DFT results

1. a-SiBCN containing 8 at.% H (Si28B24N54C8H10 cell), reaction B-N + NH3 → B-NH2 + H-N of one molecule with one B-N bond, at one 1.46 Å bond picked for a low transition state, with the attacked B bonded to 1 N and 2 C, and the leaving N to 1 B and 2 Si at angles of 98° and 130° to the bond, with the molecule beside it, before it reacts: r2SCAN+rVV10 (remark: the glass is a bond-switching model) Bader effective charge of the B being attacked 1.93 e, Bader effective charge of the departing N atom -2.31 e, net Bader charge on the reacting molecule's N -1.44 e, Bader charge q(H) of the transferred atom 0.44 e
2. BPSG (Si28B6P4O75 model, Si:B:P = 14:3:2), reaction B-O + NH3 → B-NH2 + H-O of one molecule with one B-O bond, at one 1.37 Å bond picked for a low transition state, with the attacked B bonded to 3 O, and the leaving O to 1 B and 1 Si at an angle of 144° to the bond, in the product: r2SCAN+rVV10 (remark: the glass is a bond-switching model) Bader effective charge of the B being attacked 2.38 e, Bader effective charge of the departing O atom -1.49 e, net Bader charge on the reacting molecule's N -1.63 e, Bader charge q(H) of the transferred atom 0.64 e
3. borosilicate glass (BSG) with 4 B atoms per 15 Si atoms (Si30B8O72 cell), reaction B-O + HF → B-F + H-O of one molecule with one B-O bond, at one 1.37 Å bond picked for a low transition state, with the attacked B bonded to 3 O, and the leaving O to 1 B and 1 Si at an angle of 124° to the bond, at the transition state: r2SCAN+rVV10 (remark: the glass is a bond-switching model) Bader effective charge of the B being attacked 2.45 e, Bader effective charge of the departing O atom -1.55 e, net Bader charge on the reacting molecule's F -0.77 e, Bader charge q(H) of the transferred atom 0.69 e